* orthorhombic Hg2 Se1 Te2 Zn1 (Imm2, orthorhombic), -1.2% uniaxial strain along [100]: r²SCAN+D3(BJ)+SOC energy relative to the unstrained structure 0.655 meV per atom, uniaxial stress (+ tensile, − compressive) -0.580 GPa
* Ti6Ga2P (P-62m): HSE06 calculated bandgap energy 0.0 eV
* trigonal Hf1 Pt4 Se9 Te1 (P3m1, trigonal): r2SCAN (remark: doubtful: it includes the strain energy of another functional's geometry) formation energy from the elements -0.6 eV/atom
* rhombohedral Cl6 K1 Na2 Y1 (R3, rhombohedral): r2SCAN second-order elastic constant C33 28.28 GPa, second-order elastic constant C44 9.61 GPa, Poisson's ratio (Voigt–Reuss–Hill average) 0.324, longitudinal wave velocity of the polycrystalline aggregate 3.661 km/s, polycrystalline transverse sound velocity 1.868 km/s, elastic Debye temperature θD 204.8 K